Calculated properties

Calculations on the reaction Pt(acac)2(g) + 3/4 CH3CH(CH3)OH(g) → Pt(s) + 7/4 Hacac(g) + 3/4 CH3C(CH3)O(g) + 3/8 C2H4(g) + 1/2 CO(g) (Hacac: acetylacetone (enol), acac: acetylacetonate) with ωB97M-V with measured sublimation enthalpies (remark: this method missed its lab check) yield a ΔrH(298 K) of -0.91 eV. Calculations on the aqueous cleavage of the B-O bond of B(OH)2-OSi(OH)3 (a cluster model of borosilicate glass) by HF (2 further explicit waters, etchant at 1 mol/L, associative path) with LC-ωPBE-D3(BJ)/SMD//B3LYP-D4 (remark: this method missed its lab check; the change with temperature is unreliable) yield a common logarithm of the transition-state theory (TST) rate per bond per second in 1 molar etchant at 80 °C of 1.9. With one-shot HSE06 on r2SCAN+rVV10 orbitals and geometries, we obtain for a free-standing ZrO2 slab (parent phase: polar orthorhombic Pca21, orientation: (010), cation layers: 2) (c-axis polarization, substitution of 2 F for one O on both sides of the slab (2 per side, cell area 27 Å²)) (remark: not checked against measurements; the bare film is only metastable; it may have no barrier to the lower form; only metastable) a ΔIP vs. bare film (bulk VBM reference, mean of both surfaces) of 2.72 eV. Calculations on Pt on Mg's site in MgO [Fm-3m] (charge +1, spin 1/2, about D4h symmetry, nucleus: Mg with 6 O at 2.02 to 2.11 Å, 4.28 Å from the atom with the most spin, mean of 2 alike) with r2SCAN on HSE06 geometries (remark: the isotropic part lacks core polarization) yield an isotropic HFCC of magnesium-25 of -5.73 MHz and a ²⁵Mg axial hyperfine parameter b (A∥ = a + 2b) of -0.67 MHz. With r²SCAN, we obtain for Ti transport along the (11-24)/[1-100] symmetric tilt grain boundary in hexagonal close-packed Ru (remark: this method missed its lab check) a segregation energy from the energetically most favorable site in bulk ruthenium (negative if exothermic) of -0.36 eV. Calculations on the Sc-Sc pair (Sc_{Hf}–Sc_{Hf}) in monoclinic hafnia (charge 0, atom: O with 1 O at 1.49 Å, 2 Hf at 2.20 Å and 1 Sc at 2.26 Å, 2.3 Å from the defect) with HSE06 ΔSCF on r2SCAN geometries (remark: such values missed their lab check) yield an oxygen 1s core-electron binding energy minus its value at the same site in the defect-free lattice of 2.95 eV and an O 1s XPS chemical shift vs. the mean of all oxygen sites in the defect-free crystal of 2.69 eV. Calculations on an O vacancy with added H near the interface of orthorhombic Hf0.5Zr0.5O2(100) on amorphous SiO2 (3.0 Å beyond interface 1, inside orthorhombic Hf0.5Zr0.5O2) with HISS (remark: one site in one model; not checked against measurements) yield an energy required to remove the H atom to a free neutral atom at fixed defect charge +1 of 3.71 eV and an energy required to remove the H atom to a free neutral atom at fixed defect charge 0 of 2.95 eV. With HSE06 on r2SCAN+rVV10 geometries, we obtain for the polar Pca2₁ phase of Hf0.5Zr0.5O2 with 6.25 cat.% Sc and Cl on 3.12% of anion sites (no applied stress, one quasirandom Hf15Zr15Sc2O62Cl2 supercell, lowest-energy route found for polarity inversion of 32 f.u., path unconstrained) a computed E_gap (at the transition state) of 5.44 eV. Calculations on the ligand transfer O* + Hhfac → O-H* + hfac*, which hands hfac to a top Ti atom (originally bonded to 5 O) on bare (110) surface of rutile TiO2 (1.15 nm^2 surface supercell) with r2SCAN+rVV10 (remark: sensitive to the slab's thickness) yield an interatomic O-Ti distance in the activated complex (bond made by the reaction) of 2.27 Å, an interatomic H-O distance in the activated complex (bond made by the reaction) of 2.08 Å, a H-O separation at the saddle point (bond broken in the reaction) of 0.98 Å and a lower-bound estimate of the imaginary harmonic frequency at the transition state of 74 cm^-1. Calculations on Mg-doped monoclinic Hf0.5Zr0.5O2 (P21/c) with Mg on 6.25% of cation sites and charge-compensating vacancies on 3.12% of O sites (lattice-matched to the polar phase's (111) plane under 0% biaxial strain, own minimum-energy orientation, cation disorder from a single Hf15Zr15Mg2O62 SQS) with HSE06 on r2SCAN+rVV10 geometries (remark: not checked against measurements; the monoclinic phase is strongly distorted) yield an energy above the polar Pca2_1 film of 15.0 meV per formula unit. With r²SCAN, we obtain for Re at the Cu(111)/TaN(0001) coincidence interface with Ta-terminated WC-type TaN (substitutional on Cu (1.1 Å from the interface plane, one solute per 0.66 nm²), 4:3 commensurate cells, misorientation 30°, TaN strains -0.6% and -0.6%) (remark: not checked against measurements; an idealized interface, with no sites tried inside the TaN) an E_seg vs. substitutional solute in bulk Cu (E_seg < 0: segregation favored) of -0.97 eV. Calculations on the formation of ScBr2* and Br* from ScBr3* on the Al/Sc-terminated Al3Sc(111) slab with Al preadsorbed at an areal density of 16.4 nm⁻² (cell cross-section 1.16 nm^2) with harmonic transition-state theory on optB88-vdW//rev-vdW-DF2 (remark: the same calculation in rev-vdW-DF2 missed its lab check on clean surfaces' barriers; the barrier may be too high, as the path starts above the reactants' lowest state; may be too fast, as any rise to the separated fragments isn't counted) yield a log10 of the reactive sticking probability at 300 °C of 0.0. With PBEsol on r2SCAN geometries, we obtain for vacancy-mediated Cd diffusion in Ni2Al3 [P-3m1] (on the Al sublattice, in a pair with one Al vacancy) (remark: not checked against measurements; the host rearranges differently round the pair and the lone vacancy; in the lowest pair an atom of Ni has filled the Al vacancy and left its own site empty) an impurity–vacancy binding energy (positive if attractive) of 0.46 eV. Calculations on a Cu-on-Ga substitution (Cu_{Ga}) in gallium antimonide (charge state -2) with PBEsol (remark: the host's gap nearly or wholly closes in this functional) yield an isotropic on-site force constant of Cu of 6.6 eV/Å². Calculations on the aqueous reaction [Y(NH2OH)(H2O)7]3+ ⇄ [Y(NH2O)(H2O)6]2+ + H2O + H+ (ligand, in any protonation state: hydroxylamine) with PBE0-D3(BJ)/SMD//B3LYP-D4 with no outer waters and a literature proton hydration energy (remark: the same calculation in ωB97M-V/SMD missed its lab check; the method's mean absolute error on like measurements is 4.1 log units) yield an acid dissociation constant (pKa) at 25 °C of 6.1. With ωB97M-V/C-PCM//B3LYP-D4, we obtain for the WO2(OH)-OWO2OH + HF2⁻ + NH4⁺ reaction (aqueous, W-O cleavage, WO3 cluster model) (reactants plus 3 explicit H2O, preformed etchant complex conc. 1 M, incoming group attaches to the metal first) (remark: this method missed its lab check; in ωB97M-V/SMD it lies below a neighboring minimum, so is no barrier from that side; includes the metal's uptake of water; the metal may hold too few waters; forms with a further bridge, which can be much lower, were left out) a ΔG at 25 °C from the separated reactants to the first transition state (W–F bond formation with hydrogen transfer) of -76.3 kJ mol⁻¹. With HSE06, we obtain for a Mn-on-Hf substitution (Mn_{Hf}) in zircon-type hafnium orthosilicate (charge +1, spin 2, about Cs symmetry, nucleus: Hf with 8 O at 2.06 to 2.38 Å, 3.9 Å from the atom with the most spin) (remark: hardly checked against measurements for such a metal; the ground state is unsure; the isotropic part lacks core polarization) an isotropic hyperfine coupling constant of ¹⁷⁷Hf of -3.34 MHz and a ¹⁷⁷Hf anisotropic hyperfine parameter b (A∥ = a + 2b) of -0.05 MHz. With r2SCAN-D4//ωB97X-D3(BJ), we obtain for the gas-phase HfH2(CH3O)2···BH3 adduct formed prior to ligand exchange to HfH3(CH3O) and BH2OCH3 (2S+1 = 1) (remark: not checked against measurements) an enthalpy relative to the separated reactants at 298 K of -235.8 kJ mol⁻¹. With DD-PBE0, we obtain for interstitial H in amorphous In2O3 (in cells of 150 atoms) (150-atom supercell, sample 6) (remark: a learned potential made the glass; not checked against measurements) a depth of the (+1/-1) level below the conduction band edge with each charge state at its most stable site and only the hydride counted at -1 of -1.12 eV and a depth of the thermodynamic transition level ε(+1/-1) below the CBM, using the most stable site for each charge of -0.72 eV. Calculations on an ordered alloy with Se on 1 of 8 As sites in GaAs [F-43m] (neutral Ga8As7Se cell of symmetry F-43m, in tension along [111], other stresses relaxed) with r²SCAN yield an ε_trans (⊥ load, ⊥ [1-10]) at ε_axial = +1% of -0.3 %, an ε_trans (⊥ load, ⊥ [1-10]) at ε_axial = +2.5% of -0.6 %, an ε_trans (⊥ load, ⊥ [1-10]) at ε_axial = +5% of -1.1 %, an ε_trans (⊥ load, ⊥ [1-10]) at ε_axial = +7.5% of -1.5 %, an ε_trans (⊥ load, ⊥ [1-10]) at ε_axial = +10% of -1.8 % and an ε_trans (⊥ load, ⊥ [1-10]) at ε_axial = +12.5% of -2.0 %. Calculations on perovskite-type SrHfO3 with 1 Zn on the Hf sublattice and 1 vacancy on the O sublattice per 8 formula units (lowest-energy configuration found, zero stress, space group P1) with r2SCAN+rVV10 (remark: not checked against measurements) yield a computed E_gap of 2.62 eV. Calculations on gaseous GeMe3(CH2Ph) (name: (benzyl)trimethylgermane) with G0W0@ωB97X-D3(BJ)//ωB97X-D3(BJ) yield an ionization energy of occupied level 13, counted from the highest, degenerate levels grouped of 16.0 eV, an ionization energy of occupied level 14, counted from the highest, degenerate levels grouped of 16.9 eV, an ionization energy of occupied level 15, counted from the highest, degenerate levels grouped of 18.9 eV and an ionization energy of occupied level 16, counted from the highest, degenerate levels grouped of 19.5 eV. With LDA on PBEsol geometries, we obtain for a-Mo36Si54C10 (rapidly cooled from the liquid state) (remark: some light atoms bonded to each other; a learned potential made the glass) a density of states at the Fermi energy N(EF) of 0.44 states/(eV atom). With transition-state theory on ωB97M-V//r2SCAN+rVV10, we obtain for the reaction Ni(CO)4 → Ni(CO)3* + CO (neutral ligand's displacement) on hydroxylated α-Al2O3(0001), with 15.3 bridging OH per nm² (1.37 nm² cell) (remark: not checked against measurements) a base-10 logarithm of the per-site rate (s⁻¹, per free site) of barrier crossing from the gas at 1 Torr and 100 °C of -3.3, a base-10 logarithm of the per-site rate (s⁻¹, per free site) of barrier crossing from the gas at 1 Torr and 200 °C of -2.0, a base-10 logarithm of the per-site rate (s⁻¹, per free site) of barrier crossing from the gas at 1 Torr and 300 °C of -1.1, a base-10 logarithm of the per-site rate (s⁻¹, per free site) of barrier crossing from the gas at 1 Torr and 400 °C of -0.4, a log10 of the surface reaction rate constant in s⁻¹, starting from the adsorbed state, at 100 °C of 2.2 and a log10 of the surface reaction rate constant in s⁻¹, starting from the adsorbed state, at 200 °C of 4.7. With r2SCAN ΔSCF on r2SCAN+rVV10 geometries, we obtain for a C atom (in C2H7OSn; bonded to 3 H and Sn; one of 2 alike) of the adsorbed product of the step O-SnMe3* + H2O → O-SnMe2(OH)* + CH4 (earlier: SnMe4 binds at O-H and loses Me as CH4) on hydroxylated wurtzite ZnO(0001), with 5.6 bridging OH per nm² (coverage 0.92 per nm²) (remark: not checked against measurements; the slab has an unscreened polarization field; the product may have lower forms) a core-level C 1s binding-energy shift (relative to C bonded to 3 H and Sn in gaseous SnMe4) of -1.62 eV, an initial-state part of the C 1s shift (relative to C bonded to 3 H and Sn in gaseous SnMe4) of -0.48 eV and a final-state (screening) part of the C 1s shift (relative to C bonded to 3 H and Sn in gaseous SnMe4) of -1.14 eV. With r²SCAN, we obtain for an In atom (bonded to 5 O; 3.78 Å from the defect) at interstitial H (charge -1; as H on metal; nearest metals Ga at 1.6 Å, In at 2.1 Å, In at 2.9 Å, Zn at 3.4 Å and Ga at 3.7 Å) in amorphous In-Ga-Zn oxide (In:Ga:Zn = 2:1:3) (remark: such values missed their lab check, which had only other elements; a learned potential made the glass; usually not the lowest form at this charge; includes a lasting rearrangement of the glass) a C_Q(¹¹⁵In) of 82 MHz and an asymmetry parameter of the nuclear quadrupole interaction of 0.78. With LAK on r2SCAN geometries, we obtain for an O atom (bonded to 3 Ga; 3.00 Å from the defect) at interstitial H (charge +1; as a hydroxyl; nearest metals Ga at 2.4 Å, Ga at 2.5 Å, Ga at 2.7 Å, Ga at 3.0 Å and Ga at 3.5 Å) in amorphous Ga2O3 (remark: such values missed their lab check; a learned potential made the glass; includes a lasting rearrangement of the glass) a ¹⁷O quadrupolar coupling constant C_Q of 4.28 MHz. Calculations on Os in an interstitial position (Os_{i}) in hafnium monocarbide [Fm-3m] with optB86b-vdW on r2SCAN geometries (remark: not checked against measurements) yield a heat of solution of Os from bulk osmium of 9.51 eV. With PBEsol on HSE06 geometries, we obtain for Zr on La's site next to interstitial H in hexagonal La2O3 [P-3m1] (charge +1, spin 1/2, about C1 symmetry, nucleus: Zr with 5 O at 2.05 to 2.22 Å and 1 H at 2.42 Å, part of the defect, 2.42 Å from the atom with the most spin) (remark: not checked against measurements; this charge is never the stable one) a ⁹¹Zr quadrupole coupling constant CQ of -45.0 MHz. With r²SCAN, we obtain for Sb at the Mo/β-Si3N4 coincidence phase boundary, (110) plane of Mo against (0001) plane of β-Si3N4 (solute occupying the most compressed Mo site, one per 1.05 nm², surface cells matched 15:2, rotated by 19.5°, Si3N4 strained 3.6% and 1.5%) (remark: not checked against measurements; an idealized interface, with no sites tried inside the Si3N4) an E_seg vs. substitutional solute in bulk Mo (E_seg < 0: segregation favored) of 0.48 eV. With RPBE//rev-vdW-DF2, we obtain for the decomposition of surface-bound IrF5 to surface-bound IrF4 and fluorine adatom on Ir(100) a forward activation barrier from the adsorbed reactant of 0.39 eV. With ωB97M-V/SMD//B3LYP-D4, we obtain for cleavage of the Si–O bond of a SiF2-O unit in the ring cluster SiF2O(SiH2O)4 (modelling SiO2) by HF in aqueous solution (1 M etchant, 3 more waters treated explicitly, associative channel) (remark: this method missed its lab check) a G_rel of the product complex (25 °C, reference: infinitely separated reactants) of 25.9 kJ mol⁻¹.